| Formula | Symmetry | Case | Theory | Remark | Result |
|---|---|---|---|---|---|
| ligand substitution [Ni(H₂O)₆]²⁺ + C₂H₂N₃⁻ ⇄ [Ni(C₂H₂N₃)(H₂O)₅]⁺ + H₂O in aqueous medium | - | ligand, in any protonation state: 1,2,3-triazole | LC-ωPBE-D3(BJ)/SMD//B3LYP-D4 with no outer waters | the same calculation in ωB97M-V/SMD missed its lab check; the method's mean absolute error on like measurements is 8.8 log units | decadic logarithm of the complexation constant at 25 °C 12.3 |
| gaseous Mo(tBu)Cl5 | - | name: (tert-butyl)pentachloromolybdenum | r2SCAN-D4//ωB97X-D3(BJ) | not checked against measurements; lacks the spin-orbit correction | anion VDE (rearranged anion structure) 2.22 eV |
| diamond cubic Si | No. 227 | substitutional iridium (Ir_Si), uncharged, spin moment 1 μ_B per defect, 1e20 defects per cm³ | r2SCAN + T-matrix and Boltzmann transport | this method missed its lab check; leaves out scattering by the defect's spin or reorientation; rough, as its electronic state depends on the k-points | mode-averaged phonon-defect scattering rate at ν = 1 THz 2.7 ns⁻¹; mode-averaged phonon-defect scattering rate at ν = 1.5 THz 41 ns⁻¹; mode-averaged phonon-defect scattering rate at ν = 2 THz 710 ns⁻¹; mode-averaged phonon-defect scattering rate at ν = 3 THz 220 ns⁻¹; mode-averaged phonon-defect scattering rate at ν = 4 THz 130 ns⁻¹; mode-averaged phonon-defect scattering rate at ν = 6 THz 110 ns⁻¹ |
| gaseous tfac | - | name: the neutral radical of the trifluoroacetylacetonato ligand | ωB97M-V without VV10//ωB97X-D3(BJ) | not checked against measurements | α_iso (static, electronic) 10.5 Å³ |
| zircon (ZrSiO₄) | - | fluorine–hydrogen defect pair (F_O–Hᵢ), charge -1, C1 symmetry, local vibrational mode: the 2nd highest of 4, a bend or wag of H across its bond to Si | HSE06 at r2SCAN's lattice | - | harmonic frequency ω 1353 cm⁻¹ |
| hydroxylated monoclinic ZrO2(-111), with 4.5 bridging OH per nm² | - | reaction [C4H9S]* + Ru(EtCp)2 → EtCp* + [C4H9S]Ru(EtCp)* (Ru(EtCp)2 = bis(ethylcyclopentadienyl)ruthenium) at a full inhibitor layer of butanethiol (bound by BuSH + OH* → C4H9S* + H2O; 3.0 per nm²), less one molecule per cell,, 1.33 nm² cell, gas at 10 Pa | transition-state theory on optB88-vdW//r2SCAN+rVV10 | not checked against measurements; from a constrained structure, not a true saddle; with estimated vibrations | lg(k/s⁻¹) for the reaction starting from the adsorbed state, 250 °C -6.9 |
| the aqueous equilibrium C3H4O4 ⇌ C3H3O4⁻ + H⁺ | - | ligand, in any protonation state: malonate | DLPNO-CCSD(T)/CBS//B3LYP-D4 plus ωB97M-V/SMD solvation with no outer waters and a literature proton hydration energy | the same calculation in ωB97M-V/SMD missed its lab check; the method's mean absolute error on like measurements is 3.2 log units | acid dissociation constant (pKa) at 25 °C 2.3 |
| gaseous AuBr3 | - | name: gold tribromide | ωB97X-D3(BJ) | - | zero-point vibrational energy 0.063 eV |
| amorphous indium gallium zinc oxide with an atomic ratio of In:Ga:Zn = 2:3:1 | - | Ga atom (bonded to 4 O; 3.34 Å from the defect) at interstitial H (charge -1; as a hydroxyl; nearest metals Ga at 2.5 Å, Ga at 2.7 Å, In at 2.8 Å, In at 3.0 Å and Ga at 3.2 Å) | r2SCAN meta-GGA | such values missed their lab check; a learned potential made the glass; it may ionize in a larger cell; metals trap two of the electrons, and in HSE06 such forms are almost never as stable as charge +1 | quadrupole interaction constant C_Q of the ⁷¹Ga nucleus 11.9 MHz; electric-field-gradient (EFG) asymmetry η 0.75 |
| bare (110) face of tungsten | - | reaction MoCp2H2 → MoH(C5H5)2* + H* (MoCp2H2 = bis(cyclopentadienyl)dihydridomolybdenum) at a full inhibitor layer of butanethiol (bound by BuSH → C4H9* + S* + ½ H2; 2.7 per nm²), 1.48 nm² periodic slab model | rev-vdW-DF2//r2SCAN+rVV10 | not checked against measurements; a spectator ligand has slipped on or left its metal; the inhibitors move aside, over an unknown barrier | ΔE_r for forming the adsorbed products from the non-interacting reactants -0.49 eV |
| gas-phase dissociation Ta(vinyl)Cl4⁺ (rearranged) → Ta(vinyl)Cl3⁺ + Cl | - | - | ωB97M-V//ωB97X-D3(BJ) | not checked against measurements | ΔE_diss(0 K) 1.74 eV |
| amorphous In-Zn oxide (In:Zn = 1:3) | - | Zn atom (neighbours O at 1.87, 1.95 and 2.02 Å; H at 1.64 Å; nearest metal Zn at 2.75 Å; 1.64 Å from the defect) at an O vacancy holding one H (charge +1; as H on metal; the missing O was bonded to 4 Zn; nearest metals Zn at 1.7 Å, Zn at 2.0 Å, Zn at 2.4 Å, Zn at 2.6 Å and Zn at 3.4 Å) | r2SCAN meta-GGA | not checked against measurements; a learned potential made the glass; includes a lasting rearrangement of the glass; without the cell's charged background, about 0.2 eV higher per unit of positive charge; with the core hole its sign may differ | initial-state chemical shift of the Zn 1s binding energy from its mean in the defect-free film 0.60 eV; initial-state Zn 1s core-level shift (CLS) from the same atom's binding energy in the pristine structure 0.98 eV |
| a-RuAl | - | melt-quench model, fixed atomic positions | LDA + Kubo-Greenwood on PBEsol geometries | the same calculation in r2SCAN missed its lab check on glasses; one sample is partly crystalline; a learned potential made the glass | resistivity at 0 K 198 μΩ·cm |
| parallel bilayer of SnS2 on H-MoTe2 sliding from AbA BcA to AbA CaB stacking | - | stacking sequence read from the bottom up, capital letters denote anions, lattice-matched by strain | r2SCAN+rVV10 | not checked against measurements | unit-cell parameter 3.593 Å; biaxial strain of the H-MoTe2 layer 1.6 %; SnS₂ layer biaxial strain -1.71 % |
| zinc-blende GaAs | No. 216 | interstitial molybdenum (Moᵢ) | HSE06 hybrid DFT | a lower state may be missing; spin-orbit coupling matters here, and is left out; less sure for a partly filled d or f shell; this method missed its lab check | double donor level (2+/+) above E_v 0.36 eV; double donor level (2+/+) below E_c 1.00 eV; donor level (+/0) above E_v 0.83 eV; donor level (+/0) below E_c 0.53 eV |
| gas-phase ion-pair formation e⁻ + GeMe3(OCH2CF3) → GeMe3⁺ + OCH2CF3⁻ + e⁻ | - | - | ωB97M-V//ωB97X-D3(BJ) | not checked against measurements | 0 K thermochemical threshold energy 7.95 eV |
| amorphous indium gallium zinc oxide with an atomic ratio of In:Ga:Zn = 2:1:2 | - | Zn atom (with a share of the trapped electrons; neighbours O at 1.95, 2.00 and 2.09 Å; nearest metal Zn at 2.50 Å; 1.59 Å from the defect) at an O vacancy (charge 0; the missing O was bonded to 1 In, 1 Ga and 2 Zn; nearest metals Zn at 1.6 Å, Ga at 1.8 Å, Zn at 1.8 Å, In at 2.9 Å and Zn at 3.4 Å) | LAK on r2SCAN geometries | such values missed their lab check; a learned potential made the glass | ⁶⁷Zn quadrupolar coupling constant C_Q 15.3 MHz; electric-field-gradient (EFG) asymmetry η 0.50 |
| hexagonal GaN | - | boron–nitrogen defect pair (B_Ga–Nᵢ), charge 0, spin 1/2, about Cs symmetry, nucleus: N with 1 N at 1.35 Å and 3 Ga at 1.94 to 2.01 Å, 1.35 Å from the atom with the most spin | HSE06 hybrid DFT | - | net p-electron spin within the atom's projector augmented-wave sphere 0.143 electrons |
| Br in place of one Si atom in the top plane of the Si-terminated CoSi2(111) surface | - | Br relaxes off the site | rev-vdW-DF2 | this method missed its lab check on pure metals; the thin clean slab is slightly more stable with its upper planes slid | E_sub (Br from HBr(g) − ½H₂(g), Si to Si(s)) -0.26 eV; energy of the impurity at this site relative to the same kind of site 6.1 Å deep (negative means more stable here) -3.31 eV |
| amorphous indium gallium zinc oxide with an atomic ratio of In:Ga:Zn = 3:1:1 | - | O atom (bonded to 3 In and 1 Zn; 3.06 Å from the defect) at interstitial H (charge -1; as H on metal; nearest metals In at 1.8 Å, Ga at 1.9 Å, In at 2.8 Å, In at 3.0 Å and In at 3.2 Å) | r2SCAN meta-GGA | not checked against measurements; a learned potential made the glass; usually not the lowest form at this charge; without the cell's charged background, about 0.2 eV higher per unit of positive charge; with the core hole its sign may differ | initial-state chemical shift of the O 1s binding energy from its mean in the defect-free film -0.28 eV; initial-state O 1s core-level shift (CLS) from the same atom's binding energy in the pristine structure -0.29 eV |
| bare Mo(110) | - | reaction MoOF4 → MoOF3* + F*, 1.12 nm² cell, gas at 10 Pa | transition-state theory on rev-vdW-DF2//r2SCAN+rVV10 | this method missed its lab check on sticking probabilities; an upper limit; no saddle was found | decadic logarithm of the reaction probability per incident molecule at 250 °C 0.0 |
| gaseous IrI3 | - | - | ωB97M(2)//PBE0-D3(BJ) | a ground state's spin is unsure | ΔE_S–T (E_singlet − E_triplet) -6.5 kJ mol⁻¹; energy of the quintet relative to the triplet 30.3 kJ/mol |
| amorphous InGaZnO₄ | - | O atom (bonded to 3 In and 1 Zn; 3.63 Å from the defect) at interstitial H (charge -1; as H on metal; nearest metals Zn at 1.6 Å, Ga at 1.9 Å, Zn at 2.7 Å, Zn at 3.0 Å and Zn at 3.6 Å) | LAK on r2SCAN geometries | such values missed their lab check; a learned potential made the glass; usually not the lowest form at this charge | oxygen-17 quadrupolar coupling C_Q 1.87 MHz |
| interstitial H₂ molecule in a-InGaZnO of composition In:Ga:Zn = 1:1:4 | - | void-adjacent site average, E_F = E_CBM, vs. H₂(g) | HSE06 (relaxed in HSE06) | a learned potential made the glass; not checked against measurements | formation energy of the 0 charge state without dissociation of H₂ 0.23 eV |